Task: estimate the r²SCAN+rVV10 result for CsTaI6 (1 1 -2) (C2/c, No. 15).
Answer: surface energy σ 0.2 J m⁻²

Task: estimate the Boltzmann equation in the hybrid HSE06 result for PbNb2O6 (C2/c).
Answer: relative coherence contribution to the lattice thermal conductivity at room temperature (BTE, HSE06) 17.10 %, max/min LTC anisotropy at room temperature (DFT-HSE06 + BTE) 1.79, HSE06 Boltzmann-transport lattice thermal conductivity κ_l along the poorest-conducting direction at room temperature 1.98 W m⁻¹ K⁻¹, mean phonon Γ/ω (HSE06, 300 K) 2.9 % and direction-averaged lattice thermal conductivity κ_lat at room temperature from the HSE06 phonon BTE 2.76 W m⁻¹ K⁻¹

Task: estimate the GGA-PBEsol result for Cu2In3Sn (1 1 1) (Fmm2, No. 42).
Answer: surface energy σ 0.7 J m⁻²

Q: What does r²SCAN, from the Fermi surface give for Ac2Te3S2 (Cmmm, No. 65)?
A: The directionally averaged Drude plasma energy is 5.84 eV.